DFT results

Formula  Symmetry  Case  Functional  Remark  Result
tetragonal TiO2 (titania)  P4_2/mnm  decohesion between adjacent (100) planes, rutile-type structure, cut between atomic planes 0.50 Å apart, with O outermost on both sides  r2SCAN  -  rigid-body separation energy E_sep at a crack opening of 0.15 Å 0.127 J/m2; rigid-body separation energy E_sep at a crack opening of 0.3 Å 0.429 J/m2; rigid-body separation energy E_sep at a crack opening of 0.45 Å 0.814 J/m2; rigid-body separation energy E_sep at a crack opening of 0.51 Å 0.976 J/m2; rigid-body separation energy E_sep at a crack opening of 0.6 Å 1.220 J/m2; rigid-body separation energy E_sep at a crack opening of 0.8 Å 1.731 J/m2
gas-phase reaction AlMe2(OPh) → AlMe2 + OPh  -  -  ωB97M-V//PBE0-D3(BJ)  not checked against measurements  bond dissociation enthalpy, ΔH_298 433.6 kJ/mol; Gibbs free energy of reaction at 298 K and 1 bar 384 kJ/mol; Gibbs free energy of reaction at 500 K and 1 bar 347 kJ/mol; Gibbs free energy of reaction at 700 K and 1 bar 311 kJ/mol